Within r2SCAN, melt-quenched amorphous 31.6La2O3-57.9HfO2-10.5ZrO2 (mol%) (remark: a learned potential made the glass) is found to have a static relative permittivity of 22.0.